DFT results

compound  symmetry  case  theory  remark  substitution energy [eV]
BiCaPd6  P4/mmm  substitutional Zr impurity at the Ca site, 1 in 4  PET-OMat-S (machine-learned potential)  -  -1.40
fluorite-type PtSn2  Fm-3m  substitutional Be impurity at the Pt site, 1 in 8  PBEsol  -  2.18
CoSn2  I4/mcm  Pb substituting for Sn, 1 in 16  r²SCAN  -  0.54
CaGe2P2  R-3m  substitutional Sn impurity at the Ge site, 1 in 14  LDA  doubtful: it includes the strain energy of another functional's geometry  -0.05
CdHg4Se2Te3  F222  substitutional Sb impurity at the Te site (next to 4 Hg), 1 in 9  PBEsol  -  0.95
GeHfTa  I4/mmm  substitutional Si impurity at the Ge site, 1 in 10  PBEsol  -  -0.25
ScHf3Al8  Cm  Ga substituting for Al (site 2 of 4), 1 in 24  HSE06  -  0.02
Al2Ga2NP3  Pm  substitutional As impurity at the N site (next to 2 Al and 2 Ga), 1 in 4  LDA  doubtful: it includes the strain energy of another functional's geometry  0.39
Ba2PdAu3Zn4  P-4m2  Hg substituting for Au (4-fold site), 1 in 12  LDA  doubtful: it includes the strain energy of another functional's geometry  0.49
Cu3N  Pm-3m  Cl substituting for N, 1 in 8  r²SCAN  doubtful: two programs disagree under PBEsol  0.32
MnO4Ti  I-4m2  substitutional vanadium impurity at the Mn site, 1 in 5  mBEEF  doubtful: it includes the strain energy of another functional's geometry  -1.94
AlGa5PSb5  P1  substitutional Sn impurity at the Sb site (site 5 of 5), 1 in 10  HSE06  doubtful: it includes the strain energy of another functional's geometry  1.27
Bi4PdRh  P4/mmm  substitutional Cd impurity at the Bi site, 1 in 16  HSE06  -  0.30
FePd14Ta  P4/mmm  substitutional In impurity at the Pd site (site 4 of 5), 1 in 28  r²SCAN  -  -0.65
K7NbAs4  Pmn21  Sr substituting for K (3-fold site), 1 in 14  r²SCAN  -  -0.03
IrLiO6Sr3  R-3c  substitutional Pd impurity at the Ir site, 1 in 4  LDA  doubtful: it includes the strain energy of another functional's geometry  1.25
Ba5BiSn2  Fmmm  substitutional Pb impurity at the Bi site, 1 in 4  GAM  doubtful: it includes the strain energy of another functional's geometry  1.00
AuCaO6Pt2  C2/m  substitutional Cl impurity at the O site (3-fold site), 1 in 18  r²SCAN  -  2.31
GaInPSb  P3m1  substitutional Sn impurity at the P site, 1 in 9  BLYP  doubtful: it includes the strain energy of another functional's geometry  1.19
CaGe2O5  Pbam  K substituting for Ca, 1 in 4  MACE-MPA-0 (machine-learned potential)  -  4.99
Al3As6GaIn2  P3m1  substitutional Sn impurity at the In site (site 2 of 2), 1 in 8  r²SCAN+rVV10  doubtful: it includes the strain energy of another functional's geometry  1.28
Ti2Rh  I4/mmm  Zn substituting for Rh, 1 in 9  PBEsol  -  1.62
Sb2SnTe4  R-3m  substitutional As impurity at the Sn site, 1 in 4  MS1  doubtful: it includes the strain energy of another functional's geometry  1.23
Ga2SSe  R3m  substitutional Cl impurity at the Se site, 1 in 7  rev-vdW-DF2  -  0.77